Calculations on ZB ZnO containing 41.7% magnesium (cation basis) (stress-free, one quasi-random Zn28Mg20O48 cell) with DFT-PBEsol (remark: not checked against measurements) yield an a lattice parameter of 4.555 Å. With ωB97M-V//ωB97X-D3(BJ), we obtain for gaseous NbO(NH2) (name: amidooxoniobium) a proportion of Nb 4d character in the vertically ionised molecular orbital of 54 %, a proportion of Nb 5s character in the vertically ionised molecular orbital of 26 %, a proportion of O 2p character in the vertically ionised molecular orbital of 6 %, a proportion of N 2p character in the vertically ionised molecular orbital of 5 %, a portion of the vertically ionised orbital falling outside the shells occupied in the free atoms of 9 % and an RMS radius of the vertically ionized orbital of 1.6 Å. With HSE06 on r2SCAN geometries, we obtain for an O atom (bonded to 2 In and 1 Zn; 3.81 Å from the defect) at interstitial H (charge +1; as a hydroxyl; nearest metals Ga at 2.4 Å, In at 2.5 Å, In at 2.7 Å, In at 2.9 Å and In at 3.0 Å) in glassy InGaZnO4 (remark: such values missed their lab check; a learned potential made the glass) an oxygen-17 quadrupolar coupling C_Q of 5.33 MHz. Calculations on the transition state for the gas-phase silylation reaction SiH2Cl2 + Si2H6 → SiH3SiH2Cl + SiH3Cl (singlet path) with ωB97X-D3(BJ) yield a r_Si–Cl (breaking bond) of 2.36 Å, a Mayer bond order of the breaking Si–Cl bond of 0.60, a r_Si–Si (bond being broken) of 2.51 Å, a breaking Si···Si Mayer bond order of 0.54, a Si···Si distance (forming bond) of 2.53 Å and a MBO of the forming Si–Si bond of 0.52. With LAK on r2SCAN geometries, we obtain for an O atom (neighbours Ga at 1.85 Å (which has 4 O), Zn at 1.99 Å (4 O), In at 2.10 Å (5 O); 2.66 Å from the defect) at an O vacancy (charge 0; the missing O was bonded to 1 In, 1 Ga and 2 Zn; nearest metals Ga at 1.5 Å, Zn at 1.5 Å, Zn at 2.3 Å, In at 2.7 Å and Ga at 3.4 Å) in amorphous In-Ga-Zn-O (In:Ga:Zn = 1:3:2) (remark: such values missed their lab check; a learned potential made the glass) an oxygen-17 quadrupolar coupling C_Q of 5.21 MHz and an asymmetry parameter η of the electric field gradient tensor of 0.56. Calculations on gaseous Sc(OH)⁻ (anion of: hydroxoscandium) with ωB97M-V//ωB97X-D3(BJ) yield a spin degeneracy of the electronic ground state of 2. Calculations on gaseous Y(SH)2 (name: bis(sulfanyl)yttrium) with ωB97X-D3(BJ) yield a zero-point energy E_ZP of 0.456 eV, a lowest normal-mode frequency (harmonic) of 64 cm-1 and a highest harmonic vibrational frequency of 2682 cm-1. Calculations on the reaction SiH(CH3)3* → Si(CH3)3* + H* on Ru(0001) precovered with 11.8 Si per nm² (1.02 nm² cell) with rev-vdW-DF2 (remark: this method missed its lab check on clean surfaces' barriers; the surface itself rearranges; counts from the reactant's rearranged layer) yield an apparent activation energy relative to the gas-phase reactant of -0.23 eV. Calculations on an O atom (bonded to 1 Ga and 2 Zn; 2.93 Å from the defect) at interstitial H (charge -1; as a hydroxyl; nearest metals Zn at 2.5 Å, Zn at 2.7 Å, Zn at 2.8 Å, Ga at 2.9 Å and Ga at 3.0 Å) in amorphous Ga-Zn oxide (Ga:Zn = 1:2) with DFT (r2SCAN) (remark: such values missed their lab check; a learned potential made the glass; it may ionize in a larger cell; metals trap two of the electrons, and in HSE06 such forms are almost never as stable as charge +1) yield an oxygen-17 quadrupolar coupling C_Q of 5.23 MHz and an asymmetry parameter η of the electric field gradient tensor of 0.85. Calculations on Ca-doped wurtzite ZnO with Ca on 8.33% of cation sites ((0001) film at +1% biaxial strain, one quasi-random Zn44Ca4O48 cell, single domain) with DFT (r2SCAN) (remark: the same calculation in r2SCAN+rVV10 missed its lab check) yield a piezoelectric charge constant d33,f of a clamped film, perpendicular to the film plane of 9.64 pm/V. Calculations on the gas-phase reaction Si(CH3)3(N(CH3)2) + cyclo[OSiH2OSiH2] → Si(CH3)3(OSiH2OSiH2N(CH3)2) (second reactant: a molecular model of a siloxane ring of two Si; surface modeled: silica) with ωB97M-V//ωB97X-D3(BJ) (remark: not checked against measurements) yield an enthalpic barrier at 298 K from infinitely separated reactants along the singlet reaction path of 2.9 kJ/mol. Calculations on sodium substituting for molybdenum (NaMo) in 2H-MoS2 (in the growth that favours it most, with chemical potentials relative to the elements of -1.89 eV for Na and -2.72 eV for Mo) with r2SCAN+rVV10 with HSE06 band edges (remark: a lower state may be missing; an unsure finite-size correction; not checked against measurements) yield a defect formation energy ΔH_D,q (q = -3, E_F = E_V) of 7.33 eV. Calculations on the oxygen-oxygen pair (OSe–OSe) in 2H-Se2W [P63/mmc] (2H polytype, at the measured lattice, charge 0, atom: O with 3 W at 2.07 Å and 1 O at 2.35 Å, part of the defect) with PBEsol ΔSCF on r2SCAN geometries (remark: such values missed their lab check) yield an O 1s BE shift referenced to the oxygen-on-selenium defect with charge 0 of -0.04 eV. With r2SCAN+rVV10, we obtain for one H2 molecule on free-standing monolayer 1H-WS2 with two S vacancies, one in each face and as close as they can be (in its physisorption well) (remark: the molecule can also react with the sheet) a H-H bond length in the molecule of 0.745 Å, a largest sheet-atom displacement of 0.00 Å and a total magnetization of 0.00 μ_B. Calculations on the SiH3–OSiH3 + HF2⁻ reaction in water (Si–O cleavage, cluster model of HSQ) (3 further explicit waters, etchant at 1 mol/L, associative path) with LC-ωPBE-D3(BJ)/SMD//B3LYP-D4 (remark: this method missed its lab check) yield a complexation free energy at 25 °C (reactant complex minus separated reactants) of 35.1 kJ/mol, a free energy of TS1 with respect to the isolated reactants at 25 °C (Si–F formation with 2 H transfers) of 64.2 kJ/mol, a Gibbs free energy of the intermediate (adduct) relative to the separated reactants at 25 °C of 36.1 kJ/mol, a ΔG‡ of TS2 (Si–O scission with 2 H transfers, 25 °C) measured from the separated reactants of 44.6 kJ/mol and a Gibbs free energy of the product complex relative to the separated reactants at 25 °C of 11.9 kJ/mol. Calculations on the formation of TiBr3* and an adsorbed bromine atom from TiBr4* on silicon-terminated C49-type TiSi2(021) (Miller indices for a < c < b) with harmonic transition-state theory on rev-vdW-DF2 (remark: this method missed its lab check on barriers; DFT didn't follow the whole path) yield a log₁₀ of the forward rate constant k_f (s⁻¹) at 200 °C of 11.7, a log₁₀ of the forward rate constant k_f (s⁻¹) at 300 °C of 11.8, a log₁₀ of the forward rate constant k_f (s⁻¹) at 400 °C of 11.9 and a log10 of the probability of reaction per surface impingement from the gas at 300 °C of -0.6. Calculations on the reaction Cl* + H* → HCl(g) (recombinative desorption) at neighbouring atoms of two dimers in one row (Ge-Cl and Ge-H) on otherwise bare Ge(001)-(2×1) (2.56 nm² cell) with transition-state theory on HSE06-D3(BJ)//r2SCAN+rVV10 (remark: r2SCAN+rVV10 missed its lab check on barriers; the products lie above the transition state) yield a decadic logarithm of the kinetic constant for passing over the barrier, k in s⁻¹, at 300 °C of 1.2, a decadic logarithm of the kinetic constant for passing over the barrier, k in s⁻¹, at 400 °C of 2.9 and a decadic logarithm of the kinetic constant for passing over the barrier, k in s⁻¹, at 500 °C of 4.2. Calculations on mode I cleavage on (111) in Ir [Fm-3m] (cut between atomic planes 2.22 Å apart) with DFT (r2SCAN) (remark: not checked against measurements) yield an ideal work of separation to form two surfaces relaxed with (1×1) periodicity of 5.05 J/m2, a rigid decohesion energy (sum over both surfaces, no relaxation) of 5.13 J/m2, a theoretical cohesive strength for rigid-block separation of 42.8 GPa, a displacement jump at peak traction of 0.45 Å and a rigid decohesion energy per bond crossing the cleavage plane of 0.68 eV. With LAK, we obtain for Ga2H2Sr [P-3m1] (r2SCAN structure) (remark: its Fermi surface is small, so slight doping could change this greatly) a (ρ₀λ)_a, constant mean free path of 184 ×10⁻¹⁶ Ω m², a resistivity–mean free path product for transport along c, constant-λ approximation of 236 ×10⁻¹⁶ Ω m² and a constant-mean-free-path ρλ (harmonic mean over the three principal axes) of 199 ×10⁻¹⁶ Ω m². With transition-state theory on rev-vdW-DF2//r2SCAN+rVV10, we obtain for tetrakis(dimethylamido)hafnium adsorbed on a full inhibitor layer of trichloro(propyl)silane (bound by Si(nPr)Cl3 → SiC3H7Cl2* + Cl*; 2.0 per nm²) on clean Cu(111) surface (1.48 nm² cell, gas at 10 Pa) (remark: not checked against measurements; with estimated vibrations) a base-10 logarithm of the equilibrium fractional coverage of the intact adsorbate at 250 °C, without reactions of -9.9. Calculations on gaseous MoO(OC6H5)(OH)Br2 with ωB97X-D3(BJ) yield a net dipole moment of 3.13 D. Calculations on the gas-phase dissociative electron attachment e⁻ + WF5Cl → WF5⁻ + Cl with B2GP-PLYP-D3(BJ)//ωB97X-D3(BJ) (remark: not checked against measurements) yield a 0 K thermochemical threshold energy of 1.05 eV. With scalar-relativistic Hartree-Fock, we obtain for the isolated neutral Kr–In diatomic system (lowest electronic state found, relative to the separate atoms) (remark: not checked against measurements) a V(r = 0.7 Å) of 894.1 eV, a V(r = 0.8 Å) of 549.3 eV, a V(r = 0.9 Å) of 338.5 eV, a V(r = 1 Å) of 214.5 eV, a V(r = 1.1 Å) of 140.8 eV and a V(r = 1.2 Å) of 95.28 eV. With r2SCAN+rVV10, we obtain for tBuCOOH adsorbed on TiN(111), with a full layer of O in the places of the next N (coverage 1.08 per nm², intact) (remark: an idealized termination; at best metastable, as a reacted form is lower in r2SCAN+rVV10; a bond of the surface opens) an adsorbate net charge from Bader analysis of 0.10 e and an adsorption-induced work function change of -2.22 eV.